r²SCAN gives the (001) surface of Ta2W4PdAu intermetallic (Pmma, #51) a surface energy of 1.74 J/m².